Calculated properties

| Compound | System | Theory | Remark | Result |
|---|---|---|---|---|
| α-cristobalite SiO2(101) with 4.9 single silanols per nm² | C atom (in C2H8HfInO3; bonded to 3 H and In; one of 2 alike) of the adsorbed product of the step Hf-O-H* + InMe3 → Hf-O-InMe2* + CH4 (earlier: HfCl4 binds at O-H and loses Cl as HCl, then H2O replaces the grafted group's Cl with OH, releasing HCl (three times)), coverage 0.61 per nm² | PBEsol ΔSCF on r2SCAN+rVV10 geometries | not checked against measurements; the product may have lower forms | core-level C 1s binding-energy shift (relative to C bonded to 3 H and In in gaseous InMe3) 0.02 eV |
| bare α-Al2O3(0001) | C atom (bonded to 2 H and 2 C) of intact adsorbed EtCOOH, coverage 0.73 per nm² | r2SCAN ΔSCF on r2SCAN+rVV10 geometries | not checked against measurements; at best metastable, as a reacted form is lower | core-level C 1s binding-energy shift (relative to C bonded to 2 H and 2 C in gaseous EtCOOH) -0.16 eV; initial-state part of the C 1s shift (relative to C bonded to 2 H and 2 C in gaseous EtCOOH) 0.78 eV; final-state (screening) part of the C 1s shift (relative to C bonded to 2 H and 2 C in gaseous EtCOOH) -0.94 eV |
| clean Ru(0001) | C atom (in C9H9O3Ru; bonded to 2 H, C and Ru, and to Ru of the surface) of the adsorbed product of the step Ru(dmbd)(CO)3 → C9H9O3Ru* + H* (Ru(dmbd)(CO)3 dissociates at a C-H bond of one of the diene's methyls; dmbd = 2,3-dimethylbutadiene), coverage 0.99 per nm² | PBEsol ΔSCF on r2SCAN+rVV10 geometries | not checked against measurements; the product may have lower forms | core-level C 1s binding-energy shift (relative to C bonded to 2 H, C and Ru in gaseous Ru(dmbd)(CO)3, after adding the adsorbate-free surface's work function) -0.62 eV |
| hydroxylated monoclinic HfO2(-111), with 2.3 terminal OH and 2.3 bridging OH per nm² | C atom (in CO2; bonded to 2 O, and to O of the surface) of reacted CO2 (turned into CHO3 (with OH from the slab, on Hf)), coverage 0.76 per nm² | HSE06 ΔSCF on r2SCAN+rVV10 geometries | not checked against measurements; other products may be lower; less sure, as electrons probably drifted into a level that the hole pulls down | core-level C 1s binding-energy shift (relative to C bonded to 2 O in gaseous CO2) -2.24 eV |
| clean Mo(110) | C atom (in C6H5S; bonded to H and 2 C, and to Mo of the surface; C-C 1.43 to 1.46 Å, C-surface Mo 2.23 Å; one of 2 alike) of reacted PhSH (split into C6H5S (on Mo) and H (on Mo)), coverage 0.89 per nm² | r2SCAN ΔSCF on r2SCAN+rVV10 geometries | not checked against measurements; other products may be lower | core-level C 1s binding-energy shift (relative to C bonded to H and 2 C in gaseous PhSH, 1.39 and 1.39 Å from its heavy neighbours, after adding the adsorbate-free surface's work function) -1.72 eV; initial-state part of the C 1s shift (relative to C bonded to H and 2 C in gaseous PhSH, 1.39 and 1.39 Å from its heavy neighbours, after adding the adsorbate-free surface's work function) 1.07 eV; final-state (screening) part of the C 1s shift (relative to C bonded to H and 2 C in gaseous PhSH, 1.39 and 1.39 Å from its heavy neighbours, after adding the adsorbate-free surface's work function) -2.79 eV |
| SiO2 on the {0001} faces of 4H-SiC (structural model 3) | added C atom (bonded to 1 O at 1.36 Å, 1 C at 1.45 Å and 1 Si at 1.95 Å; 0.4 Å into the amorphous SiO2 from the interface at the C face (000-1) of 4H-SiC) at interstitial C (charge -1; spin moment 1 μB; 0.4 Å into the amorphous SiO2 from the interface at the C face (000-1) of 4H-SiC) in a stack | HSE06 ΔSCF | atoms' shifts narrowly missed their lab check; one small model of the interface; the mean of any spin-split line; a lower structure may be missing; includes this model's interface dipole | core-level C 1s binding-energy shift (relative to the mean line inside the 4H-SiC without the defect) 1.55 eV |
| Si(100)-(2×1), with one H on each dimer atom | C atom (in CO2; bonded to 2 O, and to Si of the surface) of reacted CO2 (inserted into a surface Si-Si bond), coverage 0.85 per nm² | r2SCAN ΔSCF on r2SCAN+rVV10 geometries | not checked against measurements; other products may be lower; less sure, as electrons probably drifted into a level that the hole pulls down | core-level C 1s binding-energy shift (relative to C bonded to 2 O in gaseous CO2) -5.52 eV; final-state (screening) part of the C 1s shift (relative to C bonded to 2 O in gaseous CO2) -4.05 eV |
| Ir(111)-(2×2) with 0.25 ML of O in fcc sites | C atom (bonded to 2 O and C) of intact adsorbed acetic acid, coverage 0.98 per nm² | r2SCAN ΔSCF on r2SCAN+rVV10 geometries | not checked against measurements; at best metastable, as a reacted form is lower | core-level C 1s binding-energy shift (relative to C bonded to 2 O and C in gaseous AcOH, after adding the adsorbate-free surface's work function) -1.81 eV; initial-state part of the C 1s shift (relative to C bonded to 2 O and C in gaseous AcOH, after adding the adsorbate-free surface's work function) 1.87 eV; final-state (screening) part of the C 1s shift (relative to C bonded to 2 O and C in gaseous AcOH, after adding the adsorbate-free surface's work function) -3.68 eV |
| bare Rh(111) | C atom (in CH3; bonded to 3 H, and to 3 Rh of the surface) of reacted GaMe3 (split into CH3Ga (on Rh) and 2 × CH3 (on Rh)), coverage 1.01 per nm² | r2SCAN ΔSCF on r2SCAN+rVV10 geometries | not checked against measurements; other products may be lower | core-level C 1s binding-energy shift (relative to C bonded to 3 H and Ga in gaseous GaMe3, after adding the adsorbate-free surface's work function) -0.38 eV; initial-state part of the C 1s shift (relative to C bonded to 3 H and Ga in gaseous GaMe3, after adding the adsorbate-free surface's work function) 2.83 eV; final-state (screening) part of the C 1s shift (relative to C bonded to 3 H and Ga in gaseous GaMe3, after adding the adsorbate-free surface's work function) -3.21 eV |